Relaxed structures from a DFT study of a Si dangling bond (backed by two Si and one O) near the interface of SiO2 on Si(001) (model 3)

They can include metastable forms and reference structures, such as a clean host or a free molecule. Learned potentials proposed many of the starting structures, and made any amorphous part.

A reaction's end (H6O69Si133, charge -1, net moment 1 μB), relaxed in r2SCAN:
208
Lattice="10.8886 0 0 0 10.8886 0 0.5359 0.1607 30.0152" pbc="T T T"
O 2.833 8.132 0.132
O 8.333 2.677 0.286
Si 1.42 1.432 0.398
Si 4.108 9.065 0.518
Si 1.653 7.066 0.641
Si 4.387 4.118 0.653
Si 7.253 1.546 0.814
Si 7.533 7.321 0.797
Si 9.158 9.095 0.766
Si 9.481 3.718 0.881
H 3.538 10.189 1.42
Si 2.817 5.397 1.89
Si 8.376 5.472 2.008
Si 5.662 8.11 1.982
Si 0.104 8.214 1.989
Si 0.175 2.54 2.123
Si 5.667 2.777 2.068
Si 8.319 10.835 2.123
Si 2.484 0.392 2.194
Si 1.477 4.072 3.347
Si 4.219 6.747 3.297
Si 4.211 1.45 3.397
Si 6.984 4.16 3.422
Si 9.726 6.795 3.406
Si 1.434 9.561 3.406
Si 6.844 9.573 3.424
Si 9.676 1.284 3.502
Si 8.308 2.73 4.747
Si 2.866 8.158 4.653
Si 8.277 8.169 4.701
Si 5.519 0.044 4.77
Si 2.85 2.784 4.757
Si 0.169 5.434 4.754
Si 5.563 5.465 4.751
Si 0.122 10.851 4.854
Si 1.498 1.381 6.117
Si 6.921 1.397 6.107
Si 4.211 4.119 6.128
Si 9.677 4.074 6.106
Si 1.528 6.817 6.081
Si 6.933 6.83 6.101
Si 4.175 9.523 6.083
Si 9.612 9.496 6.14
Si 8.3 5.441 7.432
Si 11.019 8.145 7.438
Si 5.559 8.193 7.446
Si 0.133 2.722 7.476
Si 5.571 2.748 7.46
Si 2.861 5.478 7.477
Si 2.836 10.89 7.451
Si 8.271 10.906 7.462
Si 4.201 1.377 8.789
Si 9.644 1.365 8.837
Si 1.503 4.085 8.816
Si 6.947 4.096 8.817
Si 4.22 6.836 8.841
Si 9.669 6.784 8.799
Si 1.468 9.526 8.805
Si 6.905 9.555 8.822
Si 8.287 8.154 10.112
Si 2.87 2.729 10.165
Si 8.286 2.736 10.192
Si 11.023 5.426 10.158
Si 5.596 5.458 10.171
Si 2.835 8.195 10.178
Si 5.54 10.936 10.158
Si 11.011 10.878 10.173
Si 1.512 1.357 11.512
Si 6.871 1.405 11.546
Si 4.242 4.091 11.532
Si 9.672 4.091 11.546
Si 1.497 6.776 11.515
Si 6.961 6.818 11.529
Si 9.618 9.496 11.489
Si 4.181 9.597 11.526
Si 10.953 8.09 12.819
Si 5.574 8.227 12.803
Si 8.209 10.846 12.798
Si 11.055 2.711 12.853
Si 2.905 5.454 12.88
Si 8.318 5.457 12.912
Si 2.841 10.932 12.944
Si 5.557 2.779 12.979
Si 9.592 1.314 14.061
Si 1.421 9.438 14.119
Si 1.56 4.058 14.218
Si 4.275 6.898 14.194
Si 6.88 9.53 14.245
Si 6.965 4.163 14.336
Si 9.659 6.795 14.323
Si 4.194 1.418 14.374
Si 10.876 10.752 15.376
Si 8.372 2.678 15.523
Si 2.806 8.178 15.509
Si 11.098 5.394 15.58
Si 5.758 5.764 15.639
Si 8.258 8.2 15.631
Si 3.042 2.982 15.748
Si 5.575 10.908 15.667
O 1.061 0.881 16.092
Si 10.105 3.65 16.773
Si 7.259 1.155 16.918
Si 4.21 4.639 16.855
Si 1.783 6.568 16.881
Si 3.995 9.632 16.88
Si 9.395 9.764 16.897
Si 0.818 2.012 17.225
O 2.333 2.611 17.244
Si 6.907 7.135 17.241
O 3.008 5.618 17.427
O 8.34 10.914 17.439
H 3.092 10.558 17.621
O 5.002 4.013 18.138
H 9.712 4.022 18.146
O 6.738 1.995 18.226
O 1.065 7.213 18.199
O 9.98 9.002 18.235
Si 5.374 8.535 18.368
O 11.201 1.219 18.546
Si 6.297 3.409 18.875
O 7.545 4.456 18.902
O 9.547 6.438 18.947
Si 10.605 7.678 18.942
Si 7.969 6.025 19.117
O 5.986 9.815 19.231
O 4.771 7.515 19.523
Si 10.907 1.225 20.127
O 5.828 3.133 20.384
O 11.026 8.113 20.446
O 9.313 1.159 20.477
O 4.658 0.79 20.739
O 0.645 2.587 20.699
O 7.703 6.313 20.714
Si 5.642 10.4 20.706
O 0.684 10.761 20.742
O 3.238 2.943 21.017
Si 4.558 7.668 21.126
Si 4.708 2.336 21.223
O 1.584 4.954 21.398
Si 10.917 9.423 21.387
O 7.023 10.887 21.366
O 3.033 7.254 21.472
O 4.902 9.206 21.528
Si 8.583 0.245 21.61
Si 1.768 3.335 21.575
O 9.337 9.701 21.643
O 5.514 6.695 21.986
Si 7.005 6.106 22.167
Si 2.329 6.064 22.31
O 6.961 4.549 22.637
O 5.202 2.503 22.76
O 0.771 9.156 22.787
O 8.744 0.975 23.035
O 1.515 2.83 23.086
O 3.473 5.242 23.109
O 7.73 6.947 23.35
O 1.341 6.684 23.42
Si 6.187 3.486 23.598
H 1.951 3.262 23.828
Si 0.668 8.049 23.956
O 10.028 7.722 24.279
O 7.198 2.553 24.442
Si 8.092 1.204 24.488
O 5.314 4.333 24.668
Si 3.908 5.117 24.652
Si 8.583 7.197 24.704
O 7.192 10.786 24.887
O 2.714 4.238 25.317
O 4.064 6.577 25.315
O 1.385 8.599 25.274
O 9.321 1.433 25.508
O 8.707 5.795 25.52
O 7.948 8.352 25.657
O 5.439 8.835 25.751
Si 6.894 9.556 25.913
H 2.833 10.581 25.88
O 0.75 2.689 26.168
Si 4.546 7.651 26.432
Si 2.141 9.419 26.446
Si 10.148 2.221 26.648
Si 2.029 3.565 26.624
O 9.338 3.592 26.985
Si 8.969 5.176 26.999
O 3.244 8.378 27.068
O 3.137 2.607 27.294
O 5.314 4.121 27.434
O 6.978 10.216 27.396
O 5.398 6.812 27.536
O 1.066 9.929 27.54
O 1.637 4.765 27.621
O 10.199 6.014 27.672
O 5.352 1.419 27.795
O 7.607 5.361 27.843
O 10.331 1.159 27.858
Si 4.553 2.807 28.04
Si 6.023 5.424 28.117
Si 6.181 0.211 28.497
Si 0.567 5.506 28.579
Si 11.019 10.752 28.582
O 9.913 9.729 29.196
O 5.159 10.075 29.248
O 1.362 6.701 29.324
H 7.727 7.267 29.385
O 7.208 0.896 29.523
O 4.365 3.149 29.606
O 10.855 4.438 29.609
O 5.753 5.359 29.718
O 0.968 0.342 29.864

A reaction's end (H6O69Si133, charge -1, net moment 1 μB), relaxed in r2SCAN:
208
Lattice="10.8886 0 0 0 10.8886 0 0.5359 0.1607 30.0152" pbc="T T T"
O 2.809 8.205 0.181
O 8.318 2.694 0.254
Si 1.461 1.367 0.37
Si 1.661 7.111 0.642
Si 4.386 4.129 0.65
Si 3.891 9.362 0.686
Si 7.238 1.551 0.813
Si 9.23 3.939 0.761
Si 7.397 7.457 0.782
Si 9.135 9.112 0.754
H 10.107 3.386 1.894
Si 2.838 5.426 1.883
Si 2.746 0.106 1.967
Si 8.215 5.608 1.995
Si 0.082 8.214 1.982
Si 5.549 8.263 1.983
Si 5.651 2.765 2.063
Si 8.328 10.851 2.119
Si 0.46 2.293 2.266
Si 4.221 1.359 3.339
Si 4.237 6.774 3.295
Si 1.564 4.057 3.364
Si 6.966 4.154 3.411
Si 9.724 6.779 3.38
Si 1.47 9.566 3.358
Si 6.868 9.572 3.439
Si 9.692 1.25 3.525
Si 2.857 8.148 4.645
Si 2.911 2.723 4.739
Si 8.332 2.741 4.727
Si 0.175 5.402 4.722
Si 5.565 5.469 4.745
Si 8.297 8.156 4.698
Si 5.547 0.041 4.774
Si 0.164 10.816 4.846
Si 1.524 1.362 6.107
Si 6.949 1.395 6.096
Si 4.241 4.088 6.116
Si 9.696 4.064 6.102
Si 1.533 6.793 6.062
Si 6.949 6.818 6.096
Si 4.187 9.51 6.069
Si 9.643 9.473 6.134
Si 8.319 5.431 7.428
Si 0.151 8.119 7.437
Si 5.57 8.18 7.436
Si 2.858 10.873 7.447
Si 8.298 10.892 7.446
Si 0.155 2.704 7.463
Si 5.605 2.739 7.461
Si 2.872 5.447 7.453
Si 4.223 1.367 8.781
Si 9.664 1.351 8.827
Si 1.517 4.07 8.809
Si 6.971 4.088 8.819
Si 4.23 6.815 8.823
Si 9.683 6.771 8.799
Si 1.488 9.508 8.798
Si 6.921 9.546 8.807
Si 8.298 8.145 10.105
Si 2.887 2.716 10.158
Si 8.307 2.722 10.189
Si 5.608 5.447 10.164
Si 11.038 5.411 10.154
Si 2.852 8.176 10.17
Si 5.558 10.925 10.151
Si 11.028 10.864 10.166
Si 1.529 1.343 11.506
Si 6.888 1.391 11.542
Si 4.257 4.079 11.527
Si 9.69 4.076 11.545
Si 1.513 6.761 11.512
Si 6.973 6.808 11.523
Si 9.633 9.485 11.483
Si 4.199 9.581 11.517
Si 10.967 8.078 12.815
Si 5.588 8.214 12.802
Si 8.225 10.832 12.796
Si 11.073 2.696 12.85
Si 2.921 5.439 12.879
Si 8.331 5.445 12.907
Si 2.858 10.916 12.937
Si 5.571 2.767 12.974
Si 9.608 1.301 14.057
Si 1.435 9.426 14.115
Si 1.576 4.045 14.217
Si 4.288 6.885 14.194
Si 6.894 9.517 14.244
Si 6.977 4.152 14.333
Si 9.671 6.784 14.319
Si 4.208 1.405 14.371
Si 10.888 10.739 15.373
Si 8.385 2.666 15.517
Si 2.818 8.166 15.508
Si 11.111 5.383 15.575
Si 5.77 5.751 15.641
Si 8.267 8.185 15.633
Si 5.589 10.896 15.665
Si 3.053 2.966 15.751
O 1.07 0.866 16.098
Si 10.115 3.641 16.767
Si 7.273 1.145 16.915
Si 4.222 4.624 16.858
Si 1.795 6.555 16.881
Si 4.007 9.623 16.876
Si 9.406 9.75 16.894
Si 0.823 2.001 17.225
O 2.34 2.596 17.246
Si 6.916 7.123 17.249
O 3.019 5.604 17.426
O 8.353 10.901 17.436
H 3.103 10.552 17.612
O 5.016 4.004 18.143
H 9.717 4.019 18.137
O 6.757 1.989 18.222
O 1.073 7.196 18.199
O 9.992 8.99 18.233
Si 5.38 8.528 18.37
O 11.189 1.214 18.545
Si 6.314 3.399 18.878
O 7.56 4.447 18.913
Si 10.617 7.669 18.946
O 9.557 6.432 18.962
Si 7.978 6.017 19.13
O 5.993 9.809 19.232
O 4.774 7.51 19.527
Si 10.908 1.228 20.129
O 5.846 3.117 20.387
O 11.042 8.113 20.446
O 9.32 1.171 20.503
O 4.659 0.784 20.736
O 0.659 2.591 20.684
O 7.708 6.307 20.727
Si 5.647 10.396 20.706
O 0.689 10.764 20.74
O 3.252 2.951 21.005
Si 4.559 7.666 21.13
Si 4.715 2.331 21.22
O 1.591 4.957 21.387
Si 10.924 9.425 21.384
O 7.027 10.888 21.365
O 3.033 7.261 21.477
O 4.909 9.203 21.531
Si 8.586 0.241 21.622
Si 1.78 3.339 21.563
O 9.342 9.698 21.634
O 5.512 6.691 21.99
Si 7.003 6.104 22.179
Si 2.321 6.07 22.307
O 6.955 4.548 22.65
O 5.201 2.496 22.759
O 0.774 9.164 22.788
O 8.734 0.945 23.061
O 1.526 2.831 23.073
O 3.462 5.251 23.114
O 1.314 6.683 23.404
O 7.72 6.947 23.368
Si 6.178 3.481 23.603
H 1.951 3.267 23.819
Si 0.66 8.054 23.953
O 10.015 7.752 24.28
O 7.192 2.55 24.447
Si 8.08 1.198 24.51
O 5.294 4.32 24.67
Si 3.896 5.118 24.656
Si 8.577 7.213 24.716
O 7.18 10.794 24.939
O 2.69 4.252 25.318
O 4.058 6.572 25.326
O 1.391 8.585 25.271
O 9.312 1.442 25.523
O 8.729 5.809 25.53
O 7.937 8.355 25.681
O 5.425 8.827 25.743
Si 6.871 9.552 25.948
H 2.836 10.57 25.878
O 0.753 2.677 26.164
Si 4.542 7.647 26.441
Si 2.141 9.41 26.445
Si 2.029 3.556 26.624
Si 10.153 2.221 26.656
O 9.361 3.603 27.004
Si 8.983 5.185 27.006
O 3.238 8.37 27.077
O 3.154 2.608 27.273
O 5.324 4.137 27.433
O 6.912 10.179 27.446
O 5.41 6.816 27.536
O 1.055 9.925 27.524
O 1.628 4.732 27.646
O 10.208 6.018 27.698
O 5.379 1.449 27.796
O 10.337 1.163 27.87
O 7.625 5.365 27.855
Si 4.562 2.822 28.034
Si 6.036 5.434 28.122
Si 6.143 0.218 28.537
Si 0.59 5.524 28.589
Si 11.013 10.74 28.577
O 9.897 9.721 29.178
O 1.399 6.714 29.311
O 5.089 10.181 29.339
H 7.656 7.332 29.37
O 7.225 0.898 29.519
O 4.345 3.176 29.597
O 10.875 4.478 29.667
O 5.783 5.353 29.725
O 0.957 0.303 29.87

A reaction's end (H6O69Si133, charge -1, net moment 1 μB), relaxed in r2SCAN:
208
Lattice="10.8886 0 0 0 10.8886 0 0.5359 0.1607 30.0152" pbc="T T T"
O 2.981 7.952 0.094
O 8.322 2.669 0.274
Si 1.708 7.04 0.622
Si 3.966 9.193 0.592
Si 1.427 1.487 0.723
Si 4.372 4.067 0.658
Si 7.244 1.534 0.808
Si 9.428 3.76 0.841
Si 7.554 7.427 0.776
Si 9.284 9.163 0.832
H 1.468 9.889 0.817
Si 2.567 10.658 1.757
Si 2.834 5.372 1.898
Si 8.342 5.515 1.97
Si 0.188 8.187 2.02
Si 5.646 8.202 1.951
Si 5.635 2.703 2.075
Si 0.077 2.659 2.186
Si 8.325 10.847 2.153
Si 4.145 1.242 3.247
Si 4.262 6.752 3.273
Si 1.517 4.073 3.382
Si 6.975 4.135 3.37
Si 9.757 6.763 3.385
Si 6.868 9.554 3.448
Si 9.676 1.279 3.532
Si 1.486 9.488 3.467
Si 2.902 2.674 4.674
Si 5.58 5.44 4.726
Si 2.912 8.116 4.705
Si 8.313 8.142 4.701
Si 5.529 0.048 4.754
Si 8.303 2.733 4.758
Si 0.186 5.419 4.775
Si 0.168 10.836 4.846
Si 1.534 1.364 6.106
Si 6.931 1.372 6.11
Si 4.219 4.059 6.071
Si 9.694 4.058 6.115
Si 1.551 6.787 6.107
Si 6.954 6.8 6.087
Si 4.224 9.509 6.091
Si 9.648 9.482 6.128
Si 8.316 5.425 7.443
Si 0.158 2.697 7.475
Si 5.582 2.73 7.457
Si 2.888 5.418 7.468
Si 0.155 8.135 7.453
Si 5.592 8.165 7.454
Si 2.861 10.865 7.454
Si 8.299 10.885 7.463
Si 9.669 1.343 8.839
Si 4.217 1.36 8.793
Si 1.52 4.058 8.824
Si 6.956 4.078 8.82
Si 4.24 6.8 8.832
Si 9.685 6.772 8.805
Si 1.492 9.513 8.817
Si 6.931 9.534 8.824
Si 8.304 8.138 10.132
Si 2.884 2.705 10.182
Si 8.303 2.716 10.198
Si 5.61 5.438 10.186
Si 11.04 5.409 10.166
Si 2.857 8.167 10.182
Si 5.558 10.916 10.164
Si 11.031 10.863 10.191
Si 1.527 1.339 11.534
Si 4.255 4.073 11.545
Si 1.511 6.76 11.524
Si 6.973 6.801 11.543
Si 9.634 9.482 11.503
Si 4.199 9.575 11.531
Si 6.888 1.384 11.552
Si 9.686 4.075 11.554
Si 10.966 8.072 12.836
Si 5.587 8.211 12.823
Si 8.223 10.83 12.818
Si 11.065 2.696 12.873
Si 2.915 5.437 12.897
Si 8.331 5.44 12.931
Si 5.574 2.761 12.992
Si 2.858 10.91 12.961
Si 9.601 1.303 14.08
Si 1.428 9.423 14.132
Si 1.567 4.048 14.238
Si 4.282 6.881 14.209
Si 9.669 6.781 14.341
Si 6.892 9.516 14.264
Si 4.211 1.402 14.387
Si 6.975 4.148 14.354
Si 10.889 10.742 15.394
Si 8.38 2.664 15.547
Si 2.804 8.158 15.52
Si 11.105 5.381 15.606
Si 5.769 5.754 15.655
Si 8.27 8.188 15.651
Si 5.586 10.895 15.685
Si 3.057 2.97 15.759
O 1.078 0.875 16.097
Si 10.115 3.635 16.796
Si 7.268 1.14 16.942
Si 4.22 4.629 16.868
Si 1.789 6.554 16.908
Si 3.988 9.621 16.872
Si 9.409 9.752 16.917
Si 0.837 2.001 17.236
O 2.351 2.599 17.255
Si 6.913 7.127 17.258
O 3.016 5.603 17.442
O 8.35 10.898 17.456
H 3.088 10.546 17.618
O 5.017 4 18.143
O 6.754 1.986 18.245
H 9.722 4.006 18.169
O 1.073 7.197 18.227
O 9.995 8.991 18.252
Si 5.354 8.523 18.36
O 0.333 1.202 18.551
Si 6.309 3.401 18.891
O 7.554 4.45 18.922
O 9.552 6.434 18.973
Si 10.614 7.67 18.972
Si 7.971 6.022 19.137
O 5.937 9.823 19.206
O 4.746 7.506 19.511
Si 10.897 1.225 20.127
O 9.296 1.143 20.434
O 5.824 3.126 20.393
O 11.032 8.118 20.471
O 4.626 0.803 20.735
O 0.612 2.599 20.698
O 7.685 6.328 20.723
Si 5.599 10.404 20.684
O 0.677 10.772 20.758
O 3.21 2.973 20.96
Si 4.521 7.67 21.113
Si 4.67 2.353 21.211
O 6.999 10.861 21.315
O 1.542 4.963 21.422
Si 10.912 9.435 21.407
O 2.998 7.253 21.453
O 4.853 9.213 21.502
Si 8.553 0.239 21.569
Si 1.749 3.343 21.565
O 9.327 9.706 21.64
O 5.482 6.709 21.974
Si 6.971 6.122 22.171
Si 2.301 6.078 22.32
O 6.921 4.563 22.625
O 5.127 2.542 22.754
O 0.768 9.183 22.809
O 8.669 1.001 22.973
O 1.541 2.806 23.069
O 3.453 5.259 23.107
O 1.342 6.715 23.443
O 7.678 6.967 23.358
Si 6.134 3.509 23.587
H 1.971 3.242 23.814
Si 0.646 8.072 23.976
O 9.998 7.727 24.225
Si 8.046 1.225 24.438
O 7.129 2.556 24.416
O 5.292 4.367 24.668
Si 3.879 5.137 24.656
Si 8.559 7.223 24.696
O 7.176 10.803 24.883
O 2.696 4.231 25.304
O 4.02 6.593 25.324
O 1.305 8.622 25.325
O 9.316 1.519 25.373
O 8.688 5.83 25.517
O 7.96 8.389 25.653
O 5.445 8.82 25.741
H 2.876 10.559 25.734
Si 6.882 9.572 25.914
O 0.726 2.702 26.158
Si 4.532 7.66 26.44
Si 2.16 9.472 26.413
Si 10.098 2.256 26.57
Si 2.009 3.567 26.616
O 9.301 3.622 26.94
Si 8.944 5.204 26.994
O 3.239 8.419 27.052
O 3.108 2.602 27.292
O 5.296 4.113 27.433
O 6.951 10.219 27.399
O 5.365 6.8 27.54
O 1.175 10.103 27.523
O 1.626 4.778 27.602
O 10.17 1.129 27.719
O 10.18 6.023 27.679
O 5.341 1.42 27.804
O 7.584 5.382 27.84
Si 4.532 2.8 28.03
Si 5.999 5.418 28.123
Si 6.152 0.198 28.517
Si 11.139 10.988 28.524
Si 0.558 5.51 28.571
O 1.352 6.69 29.334
O 5.129 10.083 29.265
O 1.149 1.08 29.429
H 7.778 7.343 29.361
O 10.229 9.953 29.369
O 7.21 0.875 29.522
O 4.283 3.131 29.594
O 10.858 4.407 29.578
O 5.747 5.306 29.723

A reaction's end (H6O69Si133, charge -1, net moment 1 μB), relaxed in r2SCAN:
208
Lattice="10.8886 0 0 0 10.8886 0 0.5359 0.1607 30.0152" pbc="T T T"
O 7.921 2.905 0.056
O 2.784 8.154 0.157
Si 3.921 9.256 0.639
Si 1.433 1.221 0.657
Si 7.139 1.607 0.743
Si 9.267 3.644 0.7
Si 4.321 4.1 0.657
Si 1.633 7.079 0.662
Si 7.571 7.403 0.776
Si 9.258 9.191 0.817
Si 10.329 1.782 1.564
Si 2.845 5.456 1.902
Si 5.634 8.207 1.918
Si 8.39 5.477 1.966
Si 2.843 10.847 2.019
Si 8.348 0.076 2.075
Si 5.595 2.756 2.074
Si 0.113 8.203 2.051
H 0.637 3.374 2.602
Si 4.275 6.797 3.274
Si 4.201 1.361 3.361
Si 1.568 4.201 3.434
Si 6.974 4.159 3.375
Si 9.724 6.773 3.413
Si 1.491 9.536 3.414
Si 6.859 9.611 3.376
Si 9.621 1.28 3.647
Si 2.864 2.731 4.729
Si 5.58 5.473 4.723
Si 2.898 8.144 4.687
Si 8.281 8.186 4.673
Si 5.549 0.048 4.773
Si 8.294 2.793 4.788
Si 0.182 5.483 4.814
Si 0.167 10.839 4.848
Si 1.504 1.383 6.124
Si 6.929 1.409 6.12
Si 4.229 4.1 6.089
Si 9.689 4.108 6.136
Si 1.551 6.841 6.13
Si 6.943 6.843 6.082
Si 4.2 9.536 6.092
Si 9.637 9.491 6.125
Si 8.307 5.478 7.449
Si 0.138 2.725 7.485
Si 5.578 2.759 7.471
Si 2.881 5.455 7.476
Si 0.144 8.166 7.47
Si 5.574 8.192 7.45
Si 2.855 10.898 7.463
Si 8.299 10.909 7.456
Si 4.213 1.387 8.803
Si 9.658 1.367 8.847
Si 1.516 4.082 8.827
Si 6.957 4.111 8.825
Si 4.237 6.827 8.84
Si 9.682 6.801 8.821
Si 1.484 9.544 8.826
Si 6.925 9.558 8.819
Si 8.3 8.166 10.135
Si 2.881 2.731 10.187
Si 8.297 2.742 10.201
Si 11.037 5.429 10.169
Si 5.608 5.464 10.19
Si 2.851 8.191 10.185
Si 5.556 10.939 10.164
Si 11.024 10.89 10.197
Si 1.524 1.363 11.536
Si 4.253 4.096 11.548
Si 1.51 6.778 11.527
Si 6.973 6.825 11.545
Si 9.632 9.506 11.508
Si 4.199 9.595 11.531
Si 6.882 1.407 11.554
Si 9.686 4.093 11.556
Si 10.966 8.092 12.835
Si 5.585 8.228 12.822
Si 8.219 10.853 12.817
Si 11.065 2.716 12.874
Si 2.915 5.457 12.901
Si 8.33 5.46 12.928
Si 5.567 2.779 12.994
Si 2.858 10.93 12.958
Si 9.602 1.32 14.077
Si 1.438 9.436 14.133
Si 1.572 4.06 14.24
Si 4.287 6.898 14.213
Si 6.975 4.163 14.35
Si 9.672 6.798 14.336
Si 6.891 9.531 14.261
Si 4.207 1.417 14.392
Si 10.889 10.753 15.383
Si 8.383 2.682 15.539
Si 2.821 8.181 15.529
Si 11.109 5.397 15.598
Si 8.269 8.2 15.643
Si 5.768 5.759 15.656
Si 5.587 10.907 15.683
Si 3.051 2.976 15.773
O 1.076 0.887 16.088
Si 10.116 3.653 16.788
Si 7.272 1.153 16.928
Si 4.223 4.632 16.878
Si 1.798 6.565 16.895
Si 4.01 9.634 16.9
Si 9.409 9.764 16.906
Si 0.82 2.007 17.23
O 2.337 2.602 17.267
Si 6.918 7.133 17.253
O 3.02 5.613 17.442
O 8.353 10.912 17.447
H 3.106 10.562 17.636
O 6.752 1.994 18.231
O 5.014 4.013 18.164
H 9.726 4.019 18.163
O 1.078 7.21 18.208
O 9.991 8.996 18.239
Si 5.391 8.534 18.385
O 11.165 1.194 18.525
Si 6.315 3.404 18.89
O 7.56 4.453 18.912
O 9.557 6.431 18.947
Si 10.613 7.671 18.946
Si 7.979 6.022 19.129
O 6.014 9.806 19.248
O 4.787 7.51 19.535
Si 10.907 1.219 20.114
O 5.861 3.113 20.399
O 11.029 8.104 20.448
O 9.325 1.177 20.513
O 0.679 2.582 20.64
O 4.674 0.773 20.749
O 7.716 6.317 20.724
Si 5.666 10.39 20.724
O 0.69 10.755 20.72
O 3.268 2.925 20.998
Si 4.572 7.66 21.139
Si 4.732 2.32 21.23
O 1.633 4.944 21.303
Si 10.924 9.423 21.375
O 7.038 10.896 21.385
Si 1.793 3.331 21.525
O 3.041 7.267 21.474
O 4.934 9.192 21.546
Si 8.597 0.249 21.639
O 9.345 9.703 21.637
O 5.518 6.672 21.991
Si 7.018 6.104 22.179
Si 2.316 6.053 22.26
O 6.984 4.545 22.643
O 5.213 2.501 22.767
O 0.782 9.157 22.77
O 1.504 2.851 23.037
O 8.752 0.95 23.078
O 3.444 5.25 23.101
O 1.234 6.629 23.3
O 7.733 6.958 23.357
Si 6.197 3.489 23.602
H 1.942 3.266 23.788
Si 0.662 8.013 23.902
O 10.023 7.77 24.292
Si 8.077 1.194 24.521
O 7.202 2.556 24.452
O 5.314 4.351 24.649
Si 3.897 5.119 24.639
Si 8.582 7.223 24.714
O 7.154 10.793 24.915
O 1.499 8.472 25.176
O 2.719 4.219 25.299
O 4.034 6.567 25.32
O 8.72 5.821 25.526
O 9.289 1.412 25.563
O 7.938 8.368 25.67
O 5.421 8.799 25.719
H 2.867 10.531 25.748
Si 6.853 9.548 25.924
O 0.718 2.727 26.094
Si 2.158 9.387 26.332
Si 4.524 7.639 26.436
Si 10.146 2.248 26.646
Si 1.994 3.581 26.597
O 9.327 3.613 26.976
Si 8.94 5.19 27.006
O 3.235 8.393 27.065
O 3.059 2.607 27.313
O 0.967 9.919 27.281
O 5.247 4.117 27.437
O 6.875 10.183 27.417
O 5.36 6.801 27.547
O 1.587 4.791 27.577
O 10.145 6.027 27.727
O 5.306 1.435 27.808
O 7.557 5.355 27.814
O 10.415 1.237 27.886
Si 4.485 2.807 28.045
Si 5.98 5.409 28.12
Si 6.078 0.187 28.515
Si 11.259 10.848 28.471
Si 0.532 5.488 28.588
O 1.662 0.486 29.296
O 10.273 9.91 29.346
O 5.024 10.12 29.279
O 1.328 6.651 29.375
H 7.793 7.303 29.364
O 7.144 0.814 29.54
O 4.239 3.142 29.611
O 10.835 4.349 29.566
O 5.724 5.31 29.719
